Relaxed structures from a DFT study of the Te vacancy at the Cd core of the 30° Shockley partial in CdTe (F-43m)

They can include metastable forms and reference structures, such as a clean host or a free molecule. Learned potentials proposed many of the starting structures, and made any amorphous part.

The defect in the dipole's cell (Cd288Te287, charge -2), relaxed in r2SCAN:
575
Lattice="24.8616 -22.7179 1.0841 23.4425 22.7179 -1.3517 0 0 18.5481" pbc="T T T"
Cd 33.188 11.865 -0.659
Te 17.07 14.727 -0.67
Te 30.522 10.888 -0.552
Cd 17.065 11.862 -0.612
Te 27.893 7.094 -0.465
Cd 22.486 8.017 -0.465
Cd 30.558 8.056 -0.537
Te 22.472 10.862 -0.508
Cd 25.149 11.816 -0.499
Te 25.164 14.655 -0.474
Cd 19.771 15.623 -0.513
Cd 27.842 15.623 -0.507
Te 19.819 18.471 -0.451
Cd 27.975 4.259 -0.378
Te 27.883 18.458 -0.421
Cd 22.52 19.407 -0.395
Cd 25.543 0.476 -0.158
Cd 17.448 0.383 -0.062
Cd 23.026 -3.303 0.049
Te 20.366 -4.246 0.125
Te 36.624 -4.163 0.15
Cd 31.151 -3.318 0.058
Cd 36.607 -7.028 0.282
Te 17.771 -8.039 0.354
Cd 15.047 -3.247 0.35
Cd 39.352 -3.336 0.525
Cd 12.42 -7.078 0.624
Te 9.739 -8.034 0.738
Te 12.4 -4.279 0.697
Te 47.486 -0.466 0.844
Cd 44.8 0.486 0.846
Cd 7.124 -3.275 0.853
Te 7.213 -0.44 0.968
Cd 4.57 0.507 1.087
Te 39.643 -0.525 1.176
Te 4.856 3.341 1.337
Cd 7.578 4.261 1.342
Cd 39.944 4.404 1.391
Te 7.648 7.116 1.44
Te 39.916 7.215 1.464
Cd 10.365 7.996 1.543
Cd 37.273 0.748 1.638
Te 13.111 3.189 1.613
Te 37.244 3.513 1.616
Cd 34.564 8.096 1.609
Te 34.539 10.919 1.645
Cd 13.063 11.818 1.614
Te 15.755 7.054 1.713
Te 18.42 10.875 1.713
Cd 15.771 4.185 1.773
Cd 31.979 4.274 1.828
Te 31.912 7.105 1.776
Cd 18.43 8.016 1.789
Cd 26.531 8.037 1.849
Te 26.502 10.875 1.818
Cd 21.106 11.81 1.799
Cd 29.176 11.838 1.769
Te 21.126 14.657 1.8
Te 29.177 14.67 1.804
Cd 23.812 15.606 1.839
Te 21.267 3.309 1.921
Te 29.333 3.301 1.946
Te 23.858 7.089 1.859
Te 23.861 18.448 1.917
Cd 26.549 19.413 1.901
Cd 13.584 0.316 1.989
Cd 23.936 4.248 1.953
Cd 29.582 0.472 2.121
Te 26.914 -0.473 2.165
Te 34.862 -0.485 2.172
Cd 21.517 0.48 2.161
Cd 27.074 -3.309 2.348
Te 18.878 -0.479 2.252
Te 24.399 -4.24 2.372
Te 32.51 -4.249 2.41
Cd 35.211 -3.338 2.44
Cd 24.375 -18.446 2.465
Te 24.469 -15.603 2.549
Cd 27.152 -14.652 2.511
Te 27.181 -11.806 2.527
Cd 29.868 -10.872 2.532
Te 21.793 -8.015 2.547
Te 29.86 -8.023 2.481
Cd 24.466 -7.077 2.478
Cd 32.551 -7.104 2.524
Cd 19.013 -3.305 2.451
Te 21.698 -19.412 2.561
Te 35.241 -11.854 2.603
Cd 21.825 -10.847 2.58
Te 37.941 -8.033 2.616
Te 16.376 -4.286 2.634
Cd 19.165 -14.614 2.654
Te 19.15 -11.788 2.689
Cd 16.425 -7.1 2.682
Cd 40.649 -7.141 2.798
Cd 13.777 -10.86 2.866
Te 13.757 -8.044 2.926
Te 40.695 -4.288 2.862
Cd 11.121 -3.279 3.045
Cd 43.395 -3.341 2.997
Cd 8.411 -7.074 3.064
Te 8.434 -4.252 3.153
Te 11.177 -0.471 3.332
Te 43.62 -0.499 3.257
Cd 8.56 0.535 3.274
Te 3.221 -0.461 3.393
Cd 0.557 0.486 3.431
Cd 41.019 0.543 3.422
Te 8.933 3.347 3.67
Te 41.17 3.356 3.715
Cd 38.585 8.13 3.796
Cd 11.704 4.183 3.862
Cd 35.876 4.407 3.941
Te 11.691 7.051 3.887
Te 35.901 7.212 3.949
Te 14.398 10.836 3.947
Cd 14.388 7.966 4.031
Cd 33.191 11.863 3.97
Te 17.119 14.622 4.039
Te 17.208 3.288 4.136
Te 19.807 7.084 4.12
Cd 30.557 8.056 4.094
Te 22.465 10.867 4.12
Te 30.523 10.888 4.081
Cd 17.085 11.77 4.054
Cd 25.145 11.819 4.134
Cd 19.804 15.573 4.141
Cd 27.836 15.624 4.126
Te 33.291 3.329 4.187
Cd 19.877 4.235 4.226
Te 27.892 7.094 4.168
Cd 22.486 8.022 4.171
Te 25.156 14.659 4.155
Te 19.864 18.418 4.23
Te 27.877 18.459 4.209
Te 25.312 3.307 4.282
Cd 27.973 4.258 4.254
Cd 22.554 19.38 4.263
Te 14.9 -0.502 4.5
Te 22.887 -0.469 4.489
Te 30.876 -0.497 4.49
Cd 25.544 0.476 4.469
Cd 33.497 0.519 4.473
Cd 17.523 0.475 4.574
Cd 28.387 -18.443 4.748
Te 28.428 -4.253 4.685
Cd 23.036 -3.302 4.687
Cd 31.114 -3.336 4.709
Te 25.693 -19.399 4.782
Te 28.483 -15.595 4.828
Cd 31.183 -14.666 4.849
Cd 25.833 -10.866 4.845
Te 25.811 -8.025 4.802
Cd 28.492 -7.096 4.792
Te 20.378 -4.251 4.769
Te 36.617 -4.196 4.807
Cd 20.413 -18.436 4.89
Cd 23.145 -14.648 4.873
Te 23.154 -11.809 4.897
Te 31.212 -11.812 4.856
Cd 33.914 -10.902 4.926
Te 33.917 -8.037 4.854
Cd 20.439 -7.079 4.871
Cd 36.605 -7.074 4.926
Te 20.467 -15.599 4.967
Cd 17.807 -10.859 5.019
Te 17.776 -8.038 5
Cd 15.028 -3.282 4.951
Te 15.121 -11.772 5.188
Cd 39.338 -3.383 5.186
Cd 12.425 -7.095 5.267
Te 9.739 -8.035 5.374
Te 12.396 -4.285 5.358
Cd 7.121 -3.281 5.481
Te 47.593 -0.496 5.514
Te 7.216 -0.445 5.595
Cd 44.947 0.469 5.594
Te 39.599 -0.526 5.658
Cd 4.567 0.504 5.726
Cd 12.487 0.308 5.83
Te 4.857 3.336 5.983
Cd 7.586 4.248 6.003
Cd 39.953 4.378 6.065
Te 7.647 7.104 6.09
Te 39.923 7.186 6.102
Te 13.025 3.174 6.181
Cd 10.369 7.967 6.228
Cd 37.243 0.755 6.252
Te 37.242 3.514 6.274
Cd 34.546 8.128 6.276
Te 34.534 10.943 6.292
Cd 13.059 11.802 6.258
Cd 15.738 4.083 6.432
Te 15.73 6.978 6.36
Te 31.9 7.122 6.422
Cd 18.404 7.951 6.439
Te 18.429 10.81 6.377
Cd 21.106 11.777 6.445
Cd 29.17 11.833 6.403
Te 29.167 14.665 6.438
Cd 31.945 4.296 6.498
Te 23.858 7.089 6.495
Cd 26.532 8.035 6.485
Te 26.496 10.873 6.452
Te 21.143 14.624 6.46
Cd 23.822 15.591 6.487
Cd 26.566 19.408 6.547
Te 21.274 3.31 6.563
Te 29.31 3.301 6.59
Cd 23.943 4.247 6.593
Te 23.883 18.432 6.578
Te 26.872 -0.483 6.815
Te 34.854 -0.497 6.817
Cd 21.533 0.478 6.8
Cd 29.524 0.473 6.796
Te 18.891 -0.472 6.885
Te 32.495 -4.256 7.046
Te 24.388 -4.25 7.017
Cd 27.062 -3.319 6.998
Cd 24.375 -18.45 7.112
Cd 27.145 -14.656 7.148
Te 29.851 -8.029 7.118
Cd 24.458 -7.086 7.122
Cd 35.196 -3.365 7.106
Cd 18.998 -3.303 7.074
Te 21.697 -19.416 7.209
Te 24.462 -15.608 7.188
Te 27.172 -11.811 7.164
Cd 21.821 -10.858 7.223
Cd 29.859 -10.877 7.169
Te 21.786 -8.026 7.191
Cd 32.542 -7.113 7.161
Cd 19.173 -14.631 7.304
Te 35.239 -11.878 7.256
Te 19.147 -11.805 7.331
Te 37.937 -8.052 7.261
Cd 16.425 -7.084 7.32
Te 16.362 -4.275 7.266
Cd 40.641 -7.157 7.446
Cd 13.783 -10.863 7.533
Te 40.69 -4.309 7.503
Te 13.761 -8.046 7.575
Cd 43.391 -3.37 7.647
Cd 8.4 -7.08 7.701
Cd 11.075 -3.22 7.671
Te 8.413 -4.26 7.79
Te 43.59 -0.526 7.886
Cd 8.623 0.428 7.91
Te 3.242 -0.466 8.048
Cd 40.977 0.509 7.98
Cd 0.581 0.482 8.134
Te 11.218 -0.485 8.155
Te 8.917 3.284 8.319
Te 41.162 3.312 8.37
Cd 11.689 4.042 8.521
Te 11.699 6.957 8.543
Cd 38.612 8.06 8.473
Cd 35.867 4.411 8.614
Te 35.9 7.212 8.589
Te 14.391 10.825 8.589
Cd 33.179 11.868 8.62
Cd 14.37 7.955 8.659
Cd 30.547 8.059 8.747
Te 30.514 10.889 8.721
Cd 17.082 11.754 8.691
Te 17.125 14.602 8.674
Te 17.197 3.236 8.783
Te 33.282 3.327 8.824
Te 19.806 7.067 8.77
Te 27.885 7.091 8.809
Cd 22.483 8.011 8.809
Te 22.467 10.857 8.771
Cd 25.146 11.811 8.775
Te 25.161 14.651 8.805
Cd 19.803 15.57 8.782
Cd 27.839 15.62 8.768
Te 25.309 3.302 8.927
Cd 19.852 4.215 8.861
Cd 27.969 4.255 8.911
Te 19.87 18.41 8.876
Te 27.882 18.454 8.86
Cd 22.549 19.386 8.904
Te 14.86 -0.554 8.97
Te 22.885 -0.472 9.14
Te 30.867 -0.502 9.13
Cd 25.546 0.472 9.142
Cd 33.484 0.519 9.132
Cd 17.447 0.38 9.212
Te 28.43 -4.257 9.326
Cd 23.022 -3.307 9.33
Te 25.674 -19.4 9.44
Cd 28.372 -18.449 9.39
Te 25.811 -8.032 9.442
Cd 28.492 -7.1 9.435
Te 20.362 -4.252 9.403
Te 36.605 -4.213 9.45
Cd 31.118 -3.341 9.362
Te 28.469 -15.601 9.468
Cd 23.134 -14.663 9.517
Cd 31.165 -14.665 9.485
Te 23.151 -11.823 9.537
Te 31.202 -11.813 9.493
Cd 25.829 -10.874 9.486
Te 33.906 -8.034 9.491
Cd 20.43 -7.082 9.513
Cd 20.401 -18.466 9.552
Te 20.461 -15.625 9.615
Cd 33.9 -10.892 9.556
Te 17.769 -8.05 9.636
Cd 36.596 -7.077 9.567
Cd 15.043 -3.246 9.624
Cd 17.801 -10.874 9.663
Te 15.129 -11.828 9.833
Cd 39.334 -3.38 9.833
Cd 12.415 -7.076 9.903
Te 9.733 -8.031 10.011
Te 12.396 -4.277 9.972
Cd 7.122 -3.279 10.13
Te 39.574 -0.551 10.203
Te 47.513 -0.487 10.165
Te 7.214 -0.444 10.251
Cd 44.825 0.441 10.289
Cd 4.572 0.503 10.382
Te 4.855 3.338 10.62
Cd 7.577 4.26 10.619
Te 7.645 7.115 10.718
Cd 37.226 0.719 10.805
Cd 39.978 4.196 10.832
Te 39.934 7.048 10.76
Cd 10.362 7.996 10.821
Te 13.112 3.187 10.889
Te 37.222 3.482 10.912
Cd 34.545 8.115 10.927
Te 34.53 10.934 10.928
Cd 13.057 11.823 10.895
Cd 15.772 4.181 11.05
Te 15.756 7.048 10.997
Te 18.43 10.853 11.036
Cd 29.171 11.837 11.046
Te 23.856 7.087 11.136
Te 31.9 7.11 11.061
Cd 18.435 7.998 11.082
Cd 26.529 8.035 11.127
Te 26.499 10.873 11.093
Cd 21.112 11.799 11.088
Te 21.137 14.643 11.113
Te 29.174 14.669 11.08
Cd 23.818 15.6 11.127
Te 21.266 3.308 11.2
Te 29.321 3.291 11.235
Cd 23.936 4.246 11.233
Cd 31.96 4.28 11.161
Te 23.871 18.439 11.223
Cd 26.555 19.41 11.188
Cd 13.587 0.316 11.265
Te 34.845 -0.507 11.444
Cd 21.516 0.478 11.441
Te 18.876 -0.481 11.527
Te 26.921 -0.477 11.467
Cd 29.595 0.465 11.488
Cd 27.066 -3.314 11.638
Te 24.393 -4.252 11.651
Te 32.507 -4.253 11.689
Cd 19.011 -3.307 11.727
Cd 24.326 -18.467 11.77
Te 24.447 -15.623 11.833
Cd 27.131 -14.664 11.792
Te 27.17 -11.817 11.806
Cd 29.858 -10.878 11.813
Te 21.785 -8.041 11.825
Te 29.856 -8.029 11.759
Cd 24.456 -7.09 11.76
Cd 32.547 -7.105 11.81
Cd 35.218 -3.364 11.777
Te 21.646 -19.443 11.888
Te 35.238 -11.855 11.882
Cd 21.81 -10.877 11.862
Te 37.939 -8.035 11.9
Te 16.373 -4.287 11.908
Cd 19.148 -14.673 11.958
Te 19.14 -11.842 11.969
Cd 16.422 -7.101 11.959
Cd 13.775 -10.863 12.148
Cd 40.648 -7.14 12.066
Te 40.679 -4.32 12.138
Te 13.754 -8.047 12.201
Cd 8.407 -7.074 12.341
Cd 11.118 -3.275 12.319
Cd 43.357 -3.341 12.265
Te 8.434 -4.253 12.429
Te 43.38 -0.509 12.544
Cd 8.566 0.54 12.549
Te 11.18 -0.468 12.608
Te 3.221 -0.464 12.688
Cd 0.555 0.474 12.758
Te 8.94 3.352 12.944
Cd 43.659 4.119 12.873
Cd 40.487 -0.188 13.109
Te 41.065 2.934 13.097
Cd 11.71 4.193 13.137
Cd 38.603 8.086 13.052
Te 11.697 7.061 13.162
Te 35.911 7.191 13.221
Te 14.401 10.857 13.227
Cd 35.916 4.381 13.307
Cd 14.393 7.985 13.308
Cd 17.079 11.821 13.349
Cd 33.185 11.867 13.257
Te 17.1 14.674 13.342
Te 17.209 3.289 13.413
Te 19.812 7.083 13.413
Te 27.889 7.093 13.446
Cd 30.554 8.058 13.384
Te 22.473 10.864 13.409
Te 30.519 10.889 13.359
Cd 25.15 11.818 13.414
Te 25.163 14.656 13.441
Cd 19.788 15.612 13.427
Cd 27.841 15.623 13.406
Te 33.312 3.309 13.467
Cd 19.879 4.235 13.507
Cd 27.975 4.258 13.545
Cd 22.49 8.021 13.452
Te 19.825 18.449 13.529
Te 27.886 18.457 13.492
Cd 22.515 19.39 13.541
Te 25.312 3.306 13.561
Te 14.901 -0.5 13.775
Te 22.887 -0.473 13.768
Te 31.014 -0.466 13.799
Cd 17.523 0.477 13.848
Cd 25.543 0.475 13.761
Cd 33.703 0.513 13.881
Cd 28.382 -18.437 14.026
Te 20.377 -4.258 14.043
Te 28.448 -4.244 13.962
Cd 23.034 -3.305 13.965
Cd 31.134 -3.31 13.998
Te 25.69 -19.405 14.065
Te 28.487 -15.589 14.103
Cd 31.186 -14.647 14.125
Te 31.231 -11.791 14.13
Cd 25.812 -10.883 14.121
Te 25.814 -8.036 14.078
Te 33.973 -7.983 14.12
Cd 20.436 -7.087 14.145
Cd 28.495 -7.09 14.07
Te 36.773 -4.049 14.056
Cd 23.083 -14.705 14.154
Te 23.137 -11.853 14.173
Cd 33.932 -10.851 14.198
Cd 36.655 -6.921 14.185
Cd 15.027 -3.28 14.224
Cd 39.416 -2.54 14.155
Te 20.423 -15.724 14.252
Cd 17.802 -10.873 14.288
Te 17.775 -8.05 14.27
Te 15.125 -11.809 14.448
Cd 12.42 -7.088 14.537
Te 12.395 -4.279 14.631
Te 9.736 -8.03 14.651
Cd 7.127 -3.279 14.759
Te 47.485 -0.483 14.79
Cd 44.79 0.425 14.836
Te 7.227 -0.443 14.872
Cd 4.582 0.509 15.005
Cd 12.491 0.313 15.105
Te 4.871 3.343 15.251
Cd 7.597 4.265 15.274
Cd 39.878 4.311 15.297
Te 7.66 7.121 15.36
Te 39.923 7.138 15.355
Te 13.029 3.182 15.456
Te 37.265 3.265 15.487
Cd 10.38 7.999 15.498
Cd 34.563 8.111 15.549
Cd 13.07 11.873 15.521
Te 15.734 6.992 15.634
Te 34.537 10.931 15.563
Cd 15.741 4.094 15.706
Te 31.911 7.111 15.694
Cd 18.403 7.979 15.719
Te 18.427 10.841 15.661
Te 26.502 10.874 15.73
Cd 21.107 11.798 15.722
Cd 29.175 11.835 15.683
Te 21.135 14.644 15.739
Te 29.174 14.666 15.717
Te 21.275 3.309 15.841
Cd 31.978 4.278 15.775
Te 23.862 7.089 15.773
Cd 26.535 8.036 15.763
Cd 23.816 15.601 15.762
Te 23.873 18.442 15.845
Cd 26.558 19.412 15.818
Cd 38.218 0.421 15.885
Te 29.33 3.299 15.866
Cd 23.942 4.249 15.869
Te 26.91 -0.475 16.087
Te 35.293 -0.377 16.093
Cd 21.527 0.478 16.072
Cd 29.575 0.467 16.062
Te 18.888 -0.473 16.159
Te 24.399 -4.246 16.289
Te 32.566 -4.214 16.309
Cd 18.997 -3.303 16.345
Cd 27.073 -3.311 16.269
Cd 35.248 -3.222 16.297
Cd 24.339 -18.452 16.375
Cd 27.14 -14.649 16.417
Te 27.182 -11.801 16.435
Cd 29.869 -10.856 16.438
Te 29.883 -8.005 16.387
Cd 24.462 -7.083 16.392
Cd 32.578 -7.071 16.417
Te 21.679 -19.449 16.491
Te 24.458 -15.609 16.46
Te 35.257 -11.842 16.524
Cd 21.816 -10.863 16.49
Te 21.791 -8.029 16.462
Te 37.948 -7.974 16.518
Te 16.362 -4.274 16.537
Cd 19.153 -14.649 16.553
Te 19.146 -11.818 16.597
Cd 16.424 -7.084 16.585
Cd 40.593 -6.883 16.649
Te 40.548 -4.012 16.592
Cd 13.779 -10.861 16.776
Te 13.76 -8.044 16.838
Cd 43.278 -3.259 16.894
Cd 11.08 -3.215 16.948
Cd 8.405 -7.076 16.98
Te 8.42 -4.257 17.067
Te 43.312 -0.41 17.125
Cd 8.633 0.437 17.184
Cd 40.589 0.584 17.185
Te 3.225 -0.461 17.308
Te 11.225 -0.48 17.431
Cd 0.561 0.485 17.361
Te 8.924 3.294 17.589
Te 41.183 3.389 17.641
Cd 35.96 4.33 17.734
Cd 38.591 8.096 17.671
Cd 11.695 4.058 17.793
Te 11.708 6.975 17.81
Te 35.918 7.154 17.841
Te 14.396 10.86 17.846
Cd 14.376 7.984 17.926
Te 19.809 7.072 18.038
Te 17.197 3.24 18.056
Te 33.34 3.308 18.081
Cd 19.85 4.22 18.133
Te 14.863 -0.554 18.244
Te 25.314 3.307 18.198
Cd 33.642 0.48 18.258
Te 22.885 -0.469 18.406
Te 30.974 -0.479 18.376
Te 28.461 -4.239 18.592
Te 25.689 -19.397 18.683
Cd 28.382 -18.439 18.651
Te 28.479 -15.59 18.732
Te 25.829 -8.014 18.711
Cd 28.512 -7.082 18.699
Cd 20.399 -18.41 18.804
Cd 31.174 -14.652 18.753
Cd 23.15 -14.635 18.786
Te 23.165 -11.797 18.807
Te 31.215 -11.799 18.761
Cd 25.844 -10.855 18.755
Cd 33.912 -10.871 18.825
Te 33.924 -8.011 18.759
Cd 20.433 -7.075 18.779
Te 20.476 -15.576 18.877
Cd 17.802 -10.864 18.918
Te 15.124 -11.798 19.084
